{"formula": "Si3H8(ads) → SiH3SiH2(ads) + SiH3(ads) on hexagonal MoSi2(10-11) (Si termination)", "xc": "harmonic transition-state theory on RPBE//rev-vdW-DF2", "remark": "a bond is so stretched that an adsorbate may be little more than its pieces; a lower path, on which other bonds change too, may exist; further bonds break past the saddle", "log10 of the reverse rate constant in s⁻¹ at 300 °C, per site at unit coverages": -4.2}
{"formula": "the gas-phase ligand exchange NbBr5 + SiH2Cl2 → NbBr4Cl + SiH2BrCl", "xc": "PBE0-D3(BJ)//ωB97X-D3(BJ)", "remark": "not checked against measurements", "ΔH_rxn at 298 K [kJ/mol]": 5.3}
{"formula": "O vacancy in amorphous In–Ga–Zn–O with a cation ratio In:Ga:Zn of 2:3:1", "case": "174-atom sample no. 8", "xc": "DD-PBE0 + transition-state theory with r²SCAN prefactors", "remark": "a learned potential made the glass; not checked against measurements; corrected for the glass's own relaxation", "log10 of the defect diffusion coefficient in cm²/s for charge state +2 at 100 °C": -16.7, "log10 of the defect diffusion coefficient in cm²/s for charge state +2 at 200 °C": -13.6, "log10 of the defect diffusion coefficient in cm²/s for charge state +2 at 300 °C": -11.6, "log10 of the defect diffusion coefficient in cm²/s for charge state +2 at 400 °C": -10.2}
{"formula": "aqueous Hf-O scission with OH⁻ as the etching species (Hf(OH)3-OHf(OH)3 cluster for HfO2)", "case": "1 further explicit water, etchant at 1 mol/L, hydrolysis", "xc": "B3LYP-D4/C-PCM", "remark": "this method missed its lab check; the metal has fewer neighbors than in many solids, so may react far more easily than its film; the metal may hold too few waters; with so few waters the separated reactants lie too high, so the etchant seems too reactive; ωB97M-V's barriers on metals are below measured ones; forms with a further bridge, which can be much lower, were left out", "Gibbs free energy increase at 25 °C between the two points that define the ωB97M-V barrier [kJ/mol]": 53.7}
{"formula": "gaseous P(NCO)2", "case": "name: bis(isocyanato)phosphorus", "xc": "ωB97M-V//ωB97X-D3(BJ)", "remark": "not checked against measurements", "IP_ad [eV]": 7.67}
{"formula": "gas-phase dissociative ionization e⁻ + Ru(dmbd)(CO) → Ru(dmbd) + CO⁺ + 2 e⁻", "case": "dmbd: 2,3-dimethylbutadiene", "xc": "r²SCAN-D4//ωB97X-D3(BJ)", "remark": "not checked against measurements", "0 K thermochemical threshold energy [eV]": 16.47}
{"formula": "SnO2 (tetragonal, P42/mnm) with 1.56% Cl occupancy of the O site (8.6×10²⁰ cm⁻³)", "case": "periodic array of neutral dopants, at the undoped r2SCAN lattice, site symmetry mm2, no spin-orbit coupling", "xc": "HSE06 on r²SCAN geometries", "remark": "not checked against measurements; another form is close in energy, and other methods may prefer it", "number of delocalised electrons contributed per dopant": 1}
{"formula": "one germanium atom incorporated on the iridium sublattice of IrSi at 0.6 Å below the silicon-terminated (011) face", "case": "axes b < a < c, Ge relaxes off the site", "xc": "r²SCAN+rVV10 on rescaled rev-vdW-DF2 geometries", "remark": "the same calculation in rev-vdW-DF2 missed its lab check on pure metals; metastable, as the impurity lies lower away from the site", "substitution energy of Ge for Ir relative to bulk Ge and bulk Ir [eV]": 0.83}